First-principles data

[DFT (PBEsol)] SiC in F-43m, in biaxial tension in (110), equal strains in the plane, free along its normal: mean in-plane true stress (at 0.8% biaxial strain) = 4.40 GPa, mean in-plane true stress (at 2% biaxial strain) = 10.5 GPa, mean in-plane true stress (at 4% biaxial strain) = 19.6 GPa, mean in-plane true stress (at 6% biaxial strain) = 27.2 GPa, mean in-plane true stress (at 8% biaxial strain) = 33.3 GPa, mean in-plane true stress (at 10% biaxial strain) = 38.1 GPa
[RPBE//rev-vdW-DF2] CoCl2* dissociation to CoCl* + Cl* on the (111) face of Si-terminated CoSi2 carrying 5.4 CH3 per nm², 1.12 nm² surface supercell (remark: the saddle has no imaginary mode on a rigid slab; the surface itself rearranges): energy of the transition state relative to the gas-phase reactant = -1.91 eV, energy of the transition state less that on the clean surface, both relative to the gas = 0.15 eV